Simulation summary

[HSE06 on r2SCAN geometries] low-density a-InGaZnO4 (ρ = 5.53 g/cm³), O atom (bonded to 2 Ga and 1 Zn; 3.00 Å from the defect) at an O vacancy (charge +2; the missing O was bonded to 2 Ga and 3 Zn; nearest metals Zn at 2.1 Å, Ga at 2.2 Å, Zn at 2.4 Å, Zn at 2.4 Å and Ga at 2.8 Å) (remark: such values missed their lab check; a learned potential made the glass; includes a lasting rearrangement of the glass): ¹⁷O quadrupole coupling C_Q (eQV_zz/h) = 4.94 MHz